Computed values

Task: estimate the HSE result for B on Mg's site next to Na on Mg's site in MgO (Fm-3m) (charge +1, spin 1/2, about C1 symmetry, nucleus: Mg with 6 O at 2.05 to 2.15 Å, 2.15 Å from the atom with the most spin) (remark: the isotropic part lacks core polarization).
Answer: principal ²⁵Mg hyperfine value (smallest in size) 1.43 MHz, principal ²⁵Mg hyperfine value (middle in size) 2.22 MHz and principal ²⁵Mg hyperfine value (largest in size) 2.24 MHz